HSE06 predicts that orthorhombic KTlInF$_{7}$ (Immm) (Imm2 ordering, 100% unlike pairs) has a density of 5.103 g/cm³, a mean distance to the nearest neighbour of 2.219 Å, a lattice constant a of 6.800 Å, a lattice constant b of 8.496 Å and a lattice constant c of 11.07 Å.